Task: estimate the DFT-r2SCAN result for the (10-1) surface plane of Ba2Sc2SnS6 (#2).
Answer: surface energy 0.37 J/m2

Q: What does DFT-r2SCAN give for the (10-11) surface plane of Cu2AuVSe4 (#164)?
A: The surface energy is 0.37 J/m2.

Q: What does r2SCAN+rVV10 give for the (100) surface of defect chalcopyrite ZnGa2Se4 (I-4)?
A: The surface energy is 0.66 J/m2.

Q: What does DFT-r2SCAN give for the (100) surface plane of ScSbS3 (#62)?
A: The surface energy is 0.45 J/m2.

Q: What does DFT-r2SCAN give for the (20-23) surface plane of β′-Mg9Si5?
A: The surface energy is 0.92 J/m2.

Q: What does r2SCAN+rVV10 give for the (0001) surface plane of ordered In0.75Ga0.25S (#160)?
A: The surface energy is 0.13 J/m2.

Task: estimate the r2SCAN+rVV10 result for the (001) surface plane of ZrCuBi (#129).
Answer: surface energy 0.69 J/m2

Q: What does DFT-r2SCAN give for the (11-20) surface plane of BaSr3In5Ga3Ge15 (#146) (remark: perhaps lowered by a distortion)?
A: The surface energy is 0.69 J/m2.

Q: What does r2SCAN+D4 give for the (010) surface plane of (BF3)(SeOF2)(CF4)2 (#1)?
A: The surface energy is 0.05 J/m2.

Q: What does DFT-r2SCAN give for the (10-13) surface plane of AlGe2Si2As (#156) (remark: may be polar)?
A: The surface energy is 1.23 J/m2.

Task: estimate the DFT-PBEsol result for the (20-21) surface plane of LuHf3Be4Ge4 (#187).
Answer: surface energy 1.85 J/m2

Q: What does DFT-r2SCAN give for the (118) surface plane of Na4Pd2O (#139) (remark: perhaps lowered by a distortion)?
A: The surface energy is 0.49 J/m2.

Task: estimate the r2SCAN+rVV10 result for the (10-12) surface of Ag2Mg5Cd3I18 (P321) (remark: perhaps lowered by a distortion).
Answer: surface energy 0.16 J/m2

Task: estimate the r2SCAN+rVV10 result for the (301) surface plane of Mo3Sb5Te2 (#139) (remark: may be polar).
Answer: surface energy 1.39 J/m2

Q: What does DFT-r2SCAN give for the (100) surface plane of GeO2 (#141)?
A: The surface energy is 1.12 J/m2.

Q: What does DFT-r2SCAN give for the (11-21) surface plane of Zr2O (#162)?
A: The surface energy is 1.72 J/m2.

Task: estimate the DFT-r2SCAN result for the (010) surface of TiO2 (Pbcn).
Answer: surface energy 1.20 J/m2
Measurements on TiO2 (rutile, P42/mnm) find a mean surface energy of 2.2 J/m² (calorimetry).

Task: estimate the DFT-r2SCAN result for the (110) surface of Zn2GeSiSb4 (I-4).
Answer: surface energy 0.60 J/m2

Q: What does r2SCAN+rVV10 give for the (211) surface plane of PdGeTe (#198)?
A: The surface energy is 0.93 J/m2.

Q: What does DFT-r2SCAN give for the (11-20) surface plane of PbY4Si3O13 (#173)?
A: The surface energy is 1.46 J/m2.

Q: What does DFT-r2SCAN give for the (001) surface plane of ScSbTe (#129)?
A: The surface energy is 0.39 J/m2.

Q: What does r2SCAN+rVV10 give for the (001) surface of Rb2BrCl5 (Pmn21)?
A: The surface energy is 0.22 J/m2.

Task: estimate the DFT-r2SCAN result for the (100) surface plane of LiCo2Si (#225) (without spin polarization).
Answer: surface energy 2.58 J/m2

Q: What does DFT-r2SCAN give for the (211) surface plane of BiIrSe (#198) (remark: may be polar)?
A: The surface energy is 1.16 J/m2.

Q: What does DFT-r2SCAN give for the (111) surface of CdZnI4 (P-43n) (remark: perhaps lowered by a distortion)?
A: The surface energy is 0.09 J/m2.

Q: What does r2SCAN+U give for the (010) surface plane of RbMnHfF7 (#63)?
A: The surface energy is 0.33 J/m2.

Q: What does DFT-r2SCAN give for the (101) surface plane of NaCaMgAlS4 (#7)?
A: The surface energy is 0.46 J/m2.

Task: estimate the DFT-r2SCAN result for the (30-31) surface of CaPd5 (P6/mmm).
Answer: surface energy 1.41 J/m2

Q: What does DFT-r2SCAN give for the (021) surface of La3AlPo6 (Cmc21)?
A: The surface energy is 0.33 J/m2.

Task: estimate the r2SCAN+rVV10 result for the (100) surface plane of AlAs7 (#198).
Answer: surface energy 0.26 J/m2

Q: What does DFT-r2SCAN give for the (0001) surface of HfSnO3 (R-3)?
A: The surface energy is 0.03 J/m2.

Q: What does r2SCAN+rVV10 give for the (311) surface of Al4SbAs3 (P-43m)?
A: The surface energy is 1.09 J/m2.